Calculated properties

Compound  Space group  System  Method  Remark  Result
Pb2ZnS2Se  #36  -  r2SCAN  -  hole conductivity effective mass (directional harmonic mean) 0.758 m0
InB3Al4N8  #160  -  r2SCAN  -  hole conductivity effective mass (directional harmonic mean) 0.745 m0
K2TlPO4  Imm2  -  r2SCAN  doubtful  hole conductivity effective mass (directional harmonic mean) 1.351 m0
C2H10N2O5  P21212  at 8 GPa  LAK  doubtful  hole conductivity effective mass (directional harmonic mean) 2.447 m0
AlSiTaO6  #102  -  TM  -  hole conductivity effective mass (directional harmonic mean) 1.694 m0
K2HgSiTe4  #132  P-42m ordered phase, 0% dissimilar pairs  r2SCAN  doubtful: the gap is so narrow that the bands may be inverted  hole conductivity effective mass (directional harmonic mean) 0.644 m0
NiAs-type BaO  #194  at 12 GPa  LDA  doubtful  hole conductivity effective mass (directional harmonic mean) 1.017 m0
Cd2Mg4S5Se  P3m1  +4.5% shear strain between [11-20] and [0001]  MS0  -  hole conductivity effective mass (directional harmonic mean) 0.499 m0
C6H6N4O2  #2  biaxially strained by -1% in the (100) plane  HSE06+D3(BJ)  doubtful  hole conductivity effective mass (directional harmonic mean) 4.672 m0
C2As2F12N2Te4  #14  at 1 GPa  HISS  doubtful  hole conductivity effective mass (directional harmonic mean) 3.631 m0
MgPbP2  I-42d  +0.8% uniaxial strain along [001]  r2SCAN  -  hole conductivity effective mass (directional harmonic mean) 0.206 m0; median photon energy of the optical transitions 3.139 eV; strain energy E_s 0.229 meV atom⁻¹; longitudinal stress in uniaxial tension (+) or compression (−) 0.360 GPa
Ag2MgSiSeTe3  #8  -  PBEsol  -  hole conductivity effective mass (directional harmonic mean) 0.222 m0; Hill-averaged shear modulus G_H 14.01 GPa; modulus of elasticity (Hill average) 38.29 GPa; Poisson's ratio (Voigt–Reuss–Hill average) 0.367; longitudinal wave velocity of the polycrystalline aggregate 3.563 km s⁻¹
BaSrScSbO6  R3  -  LDA  doubtful  hole conductivity effective mass (directional harmonic mean) 1.437 m0
C4H12Si  #62  at 8 GPa  non-SCC DFTB+LJ (tight binding)  doubtful  hole conductivity effective mass (directional harmonic mean) 5.869 m0
MgK2SiTeSe3  #8  keeping the MgTl2SiTeSe3 lattice  LDA  doubtful  hole conductivity effective mass (directional harmonic mean) 0.719 m0
C6H4Br2O2Se  Pc  -  MS0  doubtful  hole conductivity effective mass (directional harmonic mean) 6.563 m0
Al4GaN5  I-4m2  -  r2SCAN  doubtful  hole conductivity effective mass (directional harmonic mean) 0.721 m0
Al5GaN5As  #1  biaxially strained by -1.2% in the (001) plane  r2SCAN+D3(BJ)-ATM  -  hole conductivity effective mass (directional harmonic mean) 0.771 m0; strain energy E_s 3.369 meV atom⁻¹; average in-plane stress (tensile positive) -3.768 GPa
AuScO2  R-3m  on the lattice of AgScO2  r2SCAN+D3(BJ)  -  hole conductivity effective mass (directional harmonic mean) 0.398 m0
Ir2Sn2SeS  Pc  +1.2% biaxial strain in the (010) plane  HSE06  doubtful  hole conductivity effective mass (directional harmonic mean) 0.329 m0
MgTiCl6  #147  -  HISS  doubtful  hole conductivity effective mass (directional harmonic mean) 3.358 m0
Na2GaH5  #123  -  SCAN  -  hole conductivity effective mass (directional harmonic mean) 0.725 m0
ordered Ga0.625Al0.375As  #160  -  PBEsol  -  hole conductivity effective mass (directional harmonic mean) 0.133 m0
Na2ZnSnSe4  #121  -  LMBJ  -  hole conductivity effective mass (directional harmonic mean) 0.804 m0
LaF3  #194  -  WC  -  hole conductivity effective mass (directional harmonic mean) 1.276 m0
Pb3HgSnS5  #160  -  AK13  -  hole conductivity effective mass (directional harmonic mean) 0.369 m0
CsNa2TaTeSe3  #8  -  WC  -  hole conductivity effective mass (directional harmonic mean) 0.891 m0
vacancy-ordered double perovskite Cs2PtCl6  Fm-3m  +0.8% uniaxial strain along [110]  HSE06  doubtful  hole conductivity effective mass (directional harmonic mean) 3.731 m0
Fr2TeCl6  #225  -  PBEsol  -  hole conductivity effective mass (directional harmonic mean) 2.200 m0; Hill-averaged shear modulus G_H 5.89 GPa; modulus of elasticity (Hill average) 14.96 GPa; single-crystal elastic constant C11 17.07 GPa; single-crystal elastic constant C12 7.66 GPa
C4Br6  #12  -  TASK  -  hole conductivity effective mass (directional harmonic mean) 1.781 m0
CsMg3CdBi3  Pmm2  -  PBEsol  -  hole conductivity effective mass (directional harmonic mean) 0.528 m0; Hill-averaged shear modulus G_H 13.03 GPa; modulus of elasticity (Hill average) 32.84 GPa; Poisson's ratio (Voigt–Reuss–Hill average) 0.260; longitudinal wave velocity of the polycrystalline aggregate 2.591 km s⁻¹
Li2InAlSSe3  P1  -  PBEsol  -  hole conductivity effective mass (directional harmonic mean) 0.600 m0